DFT results

crystal	symmetry	theory	magnetic moment per atom [μB per atom]
Fe₂Co	Cmmm	WC	2.30
Ru₃AgNi₂	P3m1	PBEsol+SOC	0.09